Relaxed structures from a DFT study of the reaction Zr(NEtMe)4 → Zr(NEtMe)3* + NEtMe* (dissociative adsorption) on bare TiN(100)

They can include metastable forms and reference structures, such as a clean host or a free molecule. Learned potentials proposed many of the starting structures, and made any amorphous part.

A slab (C12H32N56Ti52Zr), relaxed in r2SCAN+rVV10 with the first 52 atoms held:
153
Lattice="10.77 0 0 0 10.77 0 0 0 27.5" pbc="T T F"
N 0 0 6
Ti 2.071 0.414 6
N 4.142 0.828 6
Ti 6.213 1.243 6
N 8.285 1.657 6
Ti 10.356 2.071 6
N 1.657 2.485 6
Ti 3.728 2.9 6
N 5.799 3.314 6
Ti 7.87 3.728 6
N 9.941 4.142 6
Ti 1.243 4.557 6
N 3.314 4.971 6
Ti 5.385 5.385 6
N 7.456 5.799 6
Ti 9.527 6.213 6
N 0.828 6.628 6
Ti 2.9 7.042 6
N 4.971 7.456 6
Ti 7.042 7.87 6
N 9.113 8.285 6
Ti 0.414 8.699 6
N 2.485 9.113 6
Ti 4.557 9.527 6
N 6.628 9.941 6
Ti 8.699 10.356 6
Ti 0 0 8.112
N 2.071 0.414 8.112
Ti 4.142 0.828 8.112
N 6.213 1.243 8.112
Ti 8.285 1.657 8.112
N 10.356 2.071 8.112
Ti 1.657 2.485 8.112
N 3.728 2.9 8.112
Ti 5.799 3.314 8.112
N 7.87 3.728 8.112
Ti 9.941 4.142 8.112
N 1.243 4.557 8.112
Ti 3.314 4.971 8.112
N 5.385 5.385 8.112
Ti 7.456 5.799 8.112
N 9.527 6.213 8.112
Ti 0.828 6.628 8.112
N 2.9 7.042 8.112
Ti 4.971 7.456 8.112
N 7.042 7.87 8.112
Ti 9.113 8.285 8.112
N 0.414 8.699 8.112
Ti 2.485 9.113 8.112
N 4.557 9.527 8.112
Ti 6.628 9.941 8.112
N 8.699 10.356 8.112
N 0.002 0 10.231
Ti 2.072 0.442 10.213
N 4.146 0.825 10.232
Ti 6.213 1.243 10.218
N 8.294 1.658 10.24
Ti 10.393 2.08 10.225
Ti 3.691 2.887 10.219
N 5.794 3.309 10.229
Ti 7.88 3.752 10.223
Ti 1.23 4.53 10.214
N 3.315 4.966 10.233
Ti 5.409 5.385 10.229
N 7.457 5.8 10.246
Ti 2.895 7.032 10.216
N 4.976 7.454 10.232
Ti 0.397 8.693 10.23
N 2.485 9.115 10.237
Ti 4.566 9.523 10.223
N 6.632 9.937 10.233
Ti 8.704 10.332 10.228
N 1.657 2.485 10.259
N 9.938 4.154 10.271
N 0.82 6.62 10.265
Ti 7.069 7.855 10.254
N 9.115 8.287 10.251
Ti 9.507 6.234 10.4
Ti 0.025 0.02 12.222
Ti 4.145 0.816 12.224
Ti 8.276 1.649 12.218
Ti 5.801 3.283 12.212
Ti 3.321 4.956 12.219
Ti 4.949 7.463 12.223
Ti 2.495 9.11 12.217
Ti 6.616 9.953 12.227
N 2.088 0.393 12.336
Ti 9.966 4.086 12.277
N 1.251 4.557 12.347
Ti 7.364 5.758 12.336
Ti 0.905 6.63 12.264
N 6.216 1.238 12.395
N 10.36 2.069 12.377
N 3.736 2.891 12.354
N 7.869 3.708 12.36
N 5.354 5.362 12.352
N 2.907 7.037 12.387
N 7.027 7.875 12.383
Ti 9.135 8.366 12.372
N 0.439 8.711 12.361
N 4.558 9.526 12.396
N 8.701 10.39 12.351
N 9.512 6.228 12.529
Ti 1.684 2.482 12.568
N 1.714 2.424 14.542
H 6.538 3.655 14.559
H 5.95 7.373 14.642
H 7.073 8.94 14.617
H 3.752 2.069 14.696
N 7.173 5.669 14.725
Zr 9.215 6.371 14.653
N 9.142 8.55 14.658
H 10.462 10.193 14.751
H 10.636 3.343 14.939
H 1.917 4.939 14.875
H 5.074 5.851 14.861
H 0.452 8.611 14.87
H 2.085 6.708 15.009
H 8.084 10.342 15.008
H 8.157 3.863 15.148
C 5.982 6.401 15.14
H 2.541 10.637 15.093
C 7.143 4.29 15.235
C 10.353 9.184 15.203
C 7.964 9.259 15.159
C 2.854 1.998 15.322
C 0.523 2.562 15.347
H 10.688 1.64 15.407
C 2.104 5.766 15.568
C 2.737 0.585 15.895
H 3.11 5.65 15.98
H 3.018 2.7 16.163
N 10.497 5.945 16.223
H 5.947 6.588 16.222
H 7.78 9.09 16.229
H 3.657 0.292 16.409
H 0.769 2.856 16.379
H 1.917 0.527 16.611
C 6.599 4.07 16.642
H 5.528 4.272 16.689
C 1.085 5.769 16.685
C 10.387 9.336 16.719
H 6.743 3.022 16.912
H 8.556 6.171 17.049
H 0.617 9.635 17.032
H 9.687 10.091 17.078
H 10.155 8.387 17.202
H 1.169 4.829 17.256
C 9.575 5.857 17.34
H 7.094 4.681 17.396
H 1.324 6.573 17.404
H 9.486 4.836 17.742
H 9.865 6.518 18.171

A slab (C12H32N56Ti52Zr), relaxed in r2SCAN+rVV10 with the first 52 atoms held:
153
Lattice="10.77 0 0 0 10.77 0 0 0 27.5" pbc="T T F"
N 0 0 6
Ti 2.071 0.414 6
N 4.142 0.828 6
Ti 6.214 1.243 6
N 8.285 1.657 6
Ti 10.356 2.071 6
N 1.657 2.485 6
Ti 3.728 2.9 6
N 5.799 3.314 6
Ti 7.87 3.728 6
N 9.942 4.142 6
Ti 1.243 4.557 6
N 3.314 4.971 6
Ti 5.385 5.385 6
N 7.456 5.799 6
Ti 9.527 6.214 6
N 0.828 6.628 6
Ti 2.9 7.042 6
N 4.971 7.456 6
Ti 7.042 7.87 6
N 9.113 8.285 6
Ti 0.414 8.699 6
N 2.485 9.113 6
Ti 4.557 9.527 6
N 6.628 9.942 6
Ti 8.699 10.356 6
Ti 0 0 8.112
N 2.071 0.414 8.112
Ti 4.142 0.828 8.112
N 6.214 1.243 8.112
Ti 8.285 1.657 8.112
N 10.356 2.071 8.112
Ti 1.657 2.485 8.112
N 3.728 2.9 8.112
Ti 5.799 3.314 8.112
N 7.87 3.728 8.112
Ti 9.942 4.142 8.112
N 1.243 4.557 8.112
Ti 3.314 4.971 8.112
N 5.385 5.385 8.112
Ti 7.456 5.799 8.112
N 9.527 6.214 8.112
Ti 0.828 6.628 8.112
N 2.9 7.042 8.112
Ti 4.971 7.456 8.112
N 7.042 7.87 8.112
Ti 9.113 8.285 8.112
N 0.414 8.699 8.112
Ti 2.485 9.113 8.112
N 4.557 9.527 8.112
Ti 6.628 9.942 8.112
N 8.699 10.356 8.112
N 10.767 0 10.231
Ti 2.074 0.394 10.232
N 4.143 0.824 10.237
Ti 6.21 1.263 10.22
N 8.28 1.655 10.227
Ti 10.344 2.073 10.219
N 1.664 2.483 10.24
Ti 3.768 2.906 10.225
Ti 7.83 3.714 10.225
N 9.936 4.138 10.232
Ti 1.258 4.566 10.214
Ti 5.38 5.375 10.239
N 7.456 5.795 10.234
Ti 9.53 6.205 10.215
N 4.971 7.451 10.247
Ti 7.011 7.86 10.224
N 9.111 8.282 10.232
Ti 0.442 8.699 10.218
Ti 4.536 9.512 10.25
N 6.62 9.945 10.234
Ti 8.694 10.36 10.222
N 5.799 3.313 10.265
N 3.317 4.977 10.263
N 0.838 6.629 10.251
N 2.486 9.116 10.255
Ti 2.921 7.065 10.393
Ti 10.74 0.011 12.22
Ti 4.151 0.84 12.224
Ti 8.281 1.651 12.234
Ti 1.636 2.474 12.221
Ti 9.948 4.127 12.217
Ti 7.475 5.785 12.225
Ti 0.755 6.599 12.245
Ti 9.104 8.289 12.213
Ti 6.649 9.947 12.221
N 6.214 1.217 12.335
Ti 3.326 4.894 12.266
Ti 5.07 7.483 12.336
N 7.08 7.871 12.347
N 0.389 8.696 12.34
N 2.052 0.44 12.369
N 10.352 2.072 12.385
N 3.727 2.896 12.383
N 7.88 3.725 12.365
N 1.238 4.544 12.375
N 5.401 5.38 12.355
N 9.531 6.206 12.395
Ti 2.418 9.172 12.379
N 4.557 9.541 12.379
N 8.697 10.352 12.393
N 2.912 7.047 12.505
Ti 5.836 3.305 12.567
H 8.672 1.93 14.495
H 5.545 9.675 14.549
N 5.946 3.132 14.558
Zr 3.162 7.223 14.598
H 6.961 6.309 14.666
N 5.294 7.593 14.718
N 2.204 9.173 14.711
H 3.803 10.5 14.74
H 4.012 2.363 14.794
H 0.842 4.65 14.778
H 0.319 8.216 14.842
H 7.055 8.759 14.78
H 7.745 4.113 14.969
H 0.253 9.975 14.978
H 2.253 0.458 15.106
H 5.455 5.522 15.082
C 5.993 8.827 15.068
H 5.296 1.211 15.215
C 5.006 2.279 15.241
C 0.845 9.082 15.249
C 7.154 3.272 15.346
C 6.029 6.442 15.256
C 2.875 10.339 15.292
C 8.06 2.034 15.401
H 7.491 1.114 15.546
C 1.229 4.779 15.789
N 2.211 5.84 15.796
H 1.647 3.813 16.106
H 5.963 9.049 16.142
H 8.783 2.117 16.218
H 4.915 2.546 16.307
H 0.835 9.004 16.342
H 6.875 3.518 16.385
H 0.389 5.012 16.463
C 6.44 6.557 16.722
C 3.199 10.245 16.78
H 7.237 7.289 16.863
H 3.832 9.378 16.991
H 3.743 0.366 17.099
H 6.81 5.595 17.077
C 2.704 6.149 17.13
H 3.369 7.038 17.066
H 4.294 4.68 17.159
H 5.599 6.849 17.355
H 2.302 10.167 17.396
C 3.486 5.026 17.807
H 1.874 6.467 17.784
H 2.835 4.178 18.021
H 3.915 5.364 18.752
